Calculated properties

MACE-MPA-0 (machine-learned potential) run on trigonal As₅In₆P [P3m1, no. 156], Sb replacing As (site 2 of 5), 1 of 20 replaced finished: substitution energy = 0.4 eV
PET-OMat-S (machine-learned potential) run on BiTaSe4 [P-6m2], Mg substituting for Bi, under -1.5% of biaxial strain in the (0001) plane, 1 in 4 (remark: doubtful: it includes the strain energy of another functional's geometry) finished: substitution energy = -1.9 eV
r²SCAN+D3(BJ) run on monoclinic GeO₈SiSn₂ [P2, no. 3], Al replacing Ge, 1 of 4 replaced (remark: doubtful: it includes the strain energy of another functional's geometry) finished: substitution energy = -1.6 eV
PET-OMat-S+D3(BJ) (machine-learned potential) run on trigonal Ga₈S₃Se₅ [P3m1, no. 156], Fe replacing Ga (site 7 of 8), 1 of 24 replaced finished: substitution energy = 1.8 eV
optB88-vdW run on α-Sn, substitutional B impurity, 1 of 32 replaced (remark: doubtful) finished: substitution energy = 1.6 eV
LAK run on trigonal Ge₇Si₅ [P3m1, no. 156], Bi replacing Si (site 4 of 5), 1 of 15 replaced (remark: doubtful: it includes the strain energy of another functional's geometry) finished: substitution energy = 1.7 eV
PBEsol run on rhombohedral AuIrSn₂Zr₂ [R3m, no. 160], Ru replacing Ir, 1 of 4 replaced finished: substitution energy = 1.4 eV
PBE run on tausonite (O₃SrTi), Ba replacing Sr, 1 of 8 replaced finished: substitution energy = 0.4 eV
PBEsol run on rhombohedral N₅Ti₃Zr₂ [R3̄m, no. 166], Bi replacing Zr, 1 of 8 replaced finished: substitution energy = 8.0 eV
PBE run on beta-N₄Si₃ [P6₃/m, no. 176], O replacing N (site 1 of 2), 1 of 24 replaced (remark: doubtful: it includes the strain energy of another functional's geometry) finished: substitution energy = 1.3 eV
PBEsol run on monoclinic AlGa₃N₄ [Pm, no. 6], Ge replacing Al, 1 of 4 replaced finished: substitution energy = 4.1 eV
PBEsol run on β-brass (CuZn) [Pm-3m], Nb substituting for Zn, 1 in 16 finished: substitution energy = 1.6 eV